Calculated properties

A dilute Bi solute in ε-Cu3Sn (Pmmn) was studied in r2SCAN (remark: it replaces Sn), where its enthalpy of solution at saturation equals 0.89 eV and its solute relaxation volume equals 6.7 Å³ per solute atom. Within HSE06, the huntite-type SmFe₃(BO₃)₄ (112̄3) surface (top layer half a plane of O, then half a plane of Fe, B, 2 O, half a plane of O, O, half a plane of B, Fe, 2 O, 2 O, B (out of BO) and 2 Fe, from the bulk band edges) (remark: 4f levels left out) is found to have an E_vac − E_VBM of 7.90 eV. Within r2SCAN with HSE06 band edges, In at the Cd position in brannerite CdV₂O₆ (remark: further charges may be stable) is found to have an E_ZPL (hole capture, initial charge 0) of 2.92 eV, a reorganization energy for hole capture by the q = 0 defect of 0.28 eV, a photoluminescence peak energy for radiative recombination of a valence-band hole with the defect in charge state 0 of 2.64 eV and a 300 K emission peak width (FWHM) for capture of a VBM hole by the 0 charge state of 0.28 eV. Al on Ga's site next to a vacancy of In in InGaZnO4 (P2/m) (an ordered alloy) was studied in HSE06 (remark: Al_Ga–v_In can rearrange into a lower defect), where its defect magnetic moment μ in the q = -3 state equals 0 μ_B. Within r2SCAN with HSE06 band edges, Mo on the Mg site in double perovskite Ba₂MgMoO₆ (remark: further charges may be stable) is found to have an E_ZPL (hole capture, initial charge +3) of 2.92 eV, a reorganization energy for hole capture by the q = +3 defect of 1.06 eV, a ⟨ħω⟩ (h⁺ capture, initial q = +3) of 71 meV, a lower limit on the Huang–Rhys factor for hole capture by a center of charge +3 of 15.0, a ΔE_b (classical, nonradiative hole capture, q = +3) of 0.82 eV and a photoluminescence peak energy for radiative recombination of a valence-band hole with the defect in charge state +3 of 1.86 eV. Within r2SCAN+rVV10, an isolated Si solute atom in α-SnO (remark: it replaces Sn; with a chemical potential of 0.0 eV for the replaced atom) is found to have an enthalpy of dissolution of the solute from its elemental form of 0.34 eV. Within r2SCAN with HSE06 band edges, Be on B's site in β-B2O3 (Cmc21) (in the growth that favours it most) is found to have an E_form (E_F at midgap) of -1.48 eV. Within r2SCAN, the monoclinic Na₆ZnSn₂ (001) surface (No. 12) (top layer Na, then Na and Sn) is found to have a perpendicular relaxation of the outermost sodium atoms away from the slab's central plane of -0.32 angstrom. Within r2SCAN, the cubic Sc₂Ni (110) surface (No. 227) (top layer half a plane of Ni, then 2 Sc) is found to have a work function of 3.28 eV. Within HSE06, a complex of La at the Hf position and Y at the Zr position in monoclinic HfZrO₄ (No. 7) (ordered mixed crystal) (remark: the host may rearrange around La_Hf–Y_Zr(+1)) is found to have a (0/1+) donor level above the valence band of 0.57 eV and a (0/1+) donor level below the conduction band of 5.02 eV. A vacant Sn site in chalcopyrite ZnSnN₂ (reservoirs: phases into which the host would decompose) was studied in r2SCAN with HSE06 band edges (remark: further charges may be stable), where its E_form (E_F at midgap) equals 4.38 eV. the monoclinic TiSe₃ (100) surface (No. 11) (top layer Se, then Ti, from the bulk band edges) was studied in r2SCAN+rVV10, where its electron affinity χ equals 4.58 eV. Interstitial Cu in monoclinic CuNb₁₃O₃₃ (No. 12) was studied in r2SCAN with HSE06 band edges (remark: further charges may be stable; By its imaginary polar vibration the perfect crystal would distort at 0 K, and these numbers are for the undistorted form), where its no. of unpaired e⁻ (charge +3) equals 0.00, its no. of unpaired e⁻ (charge +2) equals 1 and its no. of unpaired e⁻ (charge +1) equals 0.00. The (110) surface of Cs2PoI6 (Fm-3m) (ending in half a plane of I over Cs2PoI2, from the bulk band edges) was studied in HSE06, where its electron affinity χ equals 4.48 eV. Within r2SCAN with HSE06 band edges, Al at the Be position in monoclinic Be₂Sn₂As₃P (No. 5) (in the growth environment that most promotes this defect) is found to have an E_form (E_F at midgap) of 0.49 eV. Within r2SCAN+rVV10, monoclinic C₃H₃KO₃ (No. 14) is found to have a monolayer thickness between outermost atomic centers of 10.72 angstrom, a repeat distance per layer in the bulk of 10.62 angstrom and a shortest distance between atoms in adjacent layers of 2.44 angstrom. Within r2SCAN with HSE06 band edges, N on the Ga site in CuAu-ordered GaAlN₂ is found to have a (1+/2+) double donor level above the valence band of 1.00 eV, a (1+/2+) double donor level below the conduction band of 3.17 eV, a (0/1+) donor level above the valence band of 2.15 eV, a (0/1+) donor level below the conduction band of 2.02 eV, a (1−/0) acceptor level below the conduction band of 1.79 eV and a (2−/1−) double acceptor level above the valence band of 3.93 eV. Within r2SCAN, an isolated V solute atom in CuAu-I-type MnPd (remark: it replaces Mn; with a chemical potential of -0.74 eV for the replaced atom) is found to have an enthalpy of dissolution of the solute from its elemental form of -0.35 eV. the trigonal BiTiTaO₆ (0001) surface (No. 163) (top layer half a plane of Bi, then 3 O, from the bulk band edges) was studied in r2SCAN, where its E_vac − E_VBM equals 4.89 eV. Within r2SCAN+rVV10 with HSE06 band edges, P at the S position in monoclinic GeS (No. 11) (in the growth environment that most promotes this defect) (remark: The perfect crystal gains by a distortion that a defect or a carrier set off in another calculation, so it is probably unstable at 0 K, and these numbers are for the undistorted form) is found to have a formation energy E_f of the defect with charge 0 for a Fermi level at the top of the valence band of 0.60 eV and a formation energy E_f of the defect with charge -1 for a Fermi level at the top of the valence band of 0.61 eV. N at the O position in orthorhombic Sc₂Mo₃O₁₂ (No. 60) (Wyckoff 8d, x = 0.03, y = 0.32, z = 0.42) was studied in HSE06, where its (2+/3+) triple donor level above the valence band equals 0.90 eV, its (2+/3+) triple donor level below the conduction band equals 4.24 eV, its (1−/0) acceptor level above the valence band equals 2.37 eV and its (1−/0) acceptor level below the conduction band equals 2.77 eV. Au vacancy in Au2(Se2O5)(SeO3)2 (C2/c) (site 4c at 0.25 0.25 0) was studied in r2SCAN with HSE06 band edges (remark: further charges may be stable), where its no. of unpaired e⁻ (charge +2) equals 1, its no. of unpaired e⁻ (charge +1) equals 0.00, its no. of unpaired e⁻ (charge -1) equals 0.00, its no. of unpaired e⁻ (charge -2) equals 1 and its no. of unpaired e⁻ (charge -3) equals 0.00. Within r2SCAN+rVV10, monoclinic Pu₂NBr₃ (No. 12) is found to have a site-resolved magnetic moment (N) of -0.19 μ_B. monoclinic Ag₂PbIrBr₈ (No. 10) was studied in r2SCAN+rVV10, where its formation enthalpy equals -0.52 eV per atom. Within r2SCAN+rVV10, the (10-1) surface of C16H6O8Zn2 (C2/c) (ending in O over CO and H, from the bulk band edges) is found to have an E_vac − E_VBM of 8.32 eV. Within r2SCAN with HSE06 band edges, interstitial H in C (Fd-3m) (in the growth that favours it most) is found to have an E_form (E_F at midgap) of 5.66 eV. Within r2SCAN with HSE06 band edges, interstitial H in Cu3VSe4 (P-43m) is found to have a no. of unpaired e⁻ (charge +1) of 0.00, a no. of unpaired e⁻ (charge 0) of 1 and a no. of unpaired e⁻ (charge -1) of 0.00. Within r2SCAN+rVV10, the tetragonal Ba₂Pd₃AuSb₄ (112) surface (No. 115) (top layer PdSb, then Ba₂PdAuSb₂) is found to have a work function of 3.85 eV. the cubic La₂₁Mn₈Sn₇C₁₂ (110) surface (No. 225) (top layer 2 Sn, then 2 La and 5 La) was studied in r2SCAN, where its surface energy equals 1.01 J/m^2. Within r2SCAN with HSE06 band edges, a vacant N site in 4H-AlN (site 2a: 0 0 0.31) is found to have a (1−/0) acceptor level above the valence band of 4.82 eV and a (1−/0) acceptor level below the conduction band of 0.49 eV. Within r2SCAN+rVV10 with HSE06 band edges, S on the Bi site in monoclinic BiScS₃ (No. 11) (in the growth environment that most promotes this defect) is found to have an E_form (E_F at midgap) of 0.86 eV. Within r2SCAN with HSE06 band edges, F at the O position in monoclinic Dy₂OS₂ (No. 14) (in the growth environment that most promotes this defect) (remark: further charges may be stable) is found to have an E_form (E_F at midgap) of -0.38 eV.